1. Pd5Sc4La (space group P4/mmm), pair: La Sc: a learned potential energy cost of the most favorable two-atom site exchange from a machine learning interatomic potential, in cells relaxed by that potential and not by DFT 0.79 eV, MLIP energy of the most stable alternative ordering relative to the crystal (smallest cells, or any cell if clearly below the crystal, relaxed with the MLIP but not DFT) 11 meV/atom
2. NiAs-type CuSn (space group P63/mmc): a learned potential energy cost of the most favorable two-atom site exchange from a machine learning interatomic potential, in cells relaxed by that potential and not by DFT 2.03 eV, MLIP energy of the most stable alternative ordering relative to the crystal (smallest cells, or any cell if clearly below the crystal, relaxed with the MLIP but not DFT) 186 meV/atom
3. Nb2VB6 (space group P6/mmm), pair: Nb V: a learned potential energy cost of the most favorable two-atom site exchange from a machine learning interatomic potential, in cells relaxed by that potential and not by DFT 0.32 eV, MLIP energy of the most stable alternative ordering relative to the crystal (smallest cells, or any cell if clearly below the crystal, relaxed with the MLIP but not DFT) 9 meV/atom
4. SnY3Se2 (space group C2/c), pair: Se Sn: a learned potential energy cost of the most favorable two-atom site exchange from a machine learning interatomic potential, in cells relaxed by that potential and not by DFT 0.36 eV, MLIP energy of the most stable alternative ordering relative to the crystal (smallest cells, or any cell if clearly below the crystal, relaxed with the MLIP but not DFT) 6 meV/atom
5. Ru2ZrSc (space group Fm-3m), pair: Sc Zr: a learned potential energy cost of the most favorable two-atom site exchange from a machine learning interatomic potential, in cells relaxed by that potential and not by DFT 0.06 eV, MLIP energy of the most stable alternative ordering relative to the crystal (smallest cells, or any cell if clearly below the crystal, relaxed with the MLIP but not DFT) 0.0 meV/atom
6. SnZr8 (space group Cmcm), pair: Sn Zr: a learned potential energy cost of the most favorable two-atom site exchange from a machine learning interatomic potential, in cells relaxed by that potential and not by DFT 0.09 eV, MLIP energy of the most stable alternative ordering relative to the crystal (smallest cells, or any cell if clearly below the crystal, relaxed with the MLIP but not DFT) 19 meV/atom
7. GaMg6Ge2 (space group Immm), pair: Ga Ge: a learned potential energy cost of the most favorable two-atom site exchange from a machine learning interatomic potential, in cells relaxed by that potential and not by DFT -0.04 eV, MLIP energy of the most stable alternative ordering relative to the crystal (smallest cells, or any cell if clearly below the crystal, relaxed with the MLIP but not DFT) -14 meV/atom
8. Sn2Sb2Te5 (space group P-3m1), pair: Sb Sn: a learned potential energy cost of the most favorable two-atom site exchange from a machine learning interatomic potential, in cells relaxed by that potential and not by DFT 0.13 eV, MLIP energy of the most stable alternative ordering relative to the crystal (smallest cells, or any cell if clearly below the crystal, relaxed with the MLIP but not DFT) 7 meV/atom
9. Be2GeSiP4 (space group I-4), pair: Ge Si: a learned potential energy cost of the most favorable two-atom site exchange from a machine learning interatomic potential, in cells relaxed by that potential and not by DFT 0.01 eV, MLIP energy of the most stable alternative ordering relative to the crystal (smallest cells, or any cell if clearly below the crystal, relaxed with the MLIP but not DFT) 0.0 meV/atom